r2SCAN+rVV10 run on MnRhSb₆ in No. 12 finished: C46 = -0.7 GPa
r2SCAN+rVV10 run on Ca₃Pt in No. 63 finished: C11 = 61.6 GPa, C12 = 25.0 GPa, C13 = 25.9 GPa, C22 = 35.6 GPa, C23 = 15.5 GPa, C33 = 58.8 GPa
r²SCAN run on Rb₂Al₂Si₃O₁₀ in No. 43 finished: C11 = 45.3 GPa, C12 = 25.5 GPa, C13 = 10.2 GPa, C22 = 55.6 GPa, C23 = 8.3 GPa, C33 = 86.6 GPa
r²SCAN run on La₅Ge₄ in No. 62 finished: C11 = 109 GPa, C12 = 27.4 GPa, C13 = 33.7 GPa, C22 = 103 GPa, C23 = 32.0 GPa, C33 = 109 GPa
r2SCAN+U run on Gd₃FeO₆ in No. 36 finished: C11 = 241 GPa, C12 = 82.0 GPa, C13 = 91.9 GPa, C22 = 232 GPa, C23 = 90.9 GPa, C33 = 289 GPa
r²SCAN run on Sc₇S in No. 63 finished: C11 = 120 GPa, C12 = 34.5 GPa, C13 = 49.6 GPa, C22 = 101 GPa, C23 = 46.1 GPa, C33 = 104 GPa
r²SCAN run on Hf₄Rh₅Ir in No. 12 finished: C46 = -8.4 GPa
r²SCAN run on NbMnB₃ in No. 63 finished: C11 = 454 GPa, C12 = 115 GPa, C13 = 144 GPa, C22 = 550 GPa, C23 = 100 GPa, C33 = 607 GPa